DFT results

SevenNet-0 (machine-learned potential) predicts that a neutral K_i center in KCrS2 in R3m, rhombohedral (28-atom simulation cell, with respect to the elemental phases) has a defect formation energy of 1.83 eV.

PBEsol gives a neutral N_i center in MgLaPt in P31m, trigonal (27-atom simulation cell, with respect to the elemental phases) a defect formation energy of -1.10 eV.

MACE-MPA-0 (machine-learned potential) predicts that a neutral H_i center in Cs2NaYCl6 in Fm-3m, cubic (30-atom simulation cell, with respect to the elemental phases) has a defect formation energy of 2.50 eV.

PBEsol gives a neutral Al vacancy (site 2 of 2) in Sc2HfNiCu2Al3 in Cm (27-atom cell, from the pure elements) a defect formation energy of 2.82 eV.

HSE06 predicts that a neutral Li_i center in α-CaB2H8 in Fddd, orthorhombic (44-atom simulation cell, with respect to the elemental phases) (remark: doubtful: it includes the strain energy of another functional's geometry) has a defect formation energy of 1.32 eV.

LDA gives a neutral Se interstitial in Bi3Sb3Se2Te7 in P1 (30-atom cell, from the pure elements) (remark: doubtful: it includes the strain energy of another functional's geometry) a defect formation energy of 0.61 eV.

r2SCAN predicts that a neutral Ag_Rh center in RhAg7 in Fm-3m, cubic (supercell of 32 atoms, under silver-rich conditions) has a defect formation energy of -0.08 eV.

r2SCAN predicts that a neutral O vacancy (site 4 of 4) in BaNpP2O8 in C2/c (48-atom cell, from the pure elements) (remark: doubtful: it includes the strain energy of another functional's geometry) has a defect formation energy of 4.96 eV.

PBEsol predicts that a neutral H interstitial in CaRh6As4 in P-6m2 (33-atom cell, from the pure elements) has a defect formation energy of 0.47 eV.

r2SCAN predicts that a neutral Va_B center in LaRuCoB2 in I-4m2, tetragonal (25-atom simulation cell, with respect to the elemental phases) has a defect formation energy of 2.72 eV.

LDA predicts that a neutral B_N center in SrRh2B2N in I4/mmm, tetragonal (30-atom simulation cell, with respect to the elemental phases) (remark: doubtful: it includes the strain energy of another functional's geometry) has a defect formation energy of 3.59 eV.

PBEsol predicts that a neutral Va_Fe center in CrFe4Rh in F-43m, cubic (24-atom simulation cell, with respect to the elemental phases) (remark: doubtful) has a defect formation energy of 1.57 eV.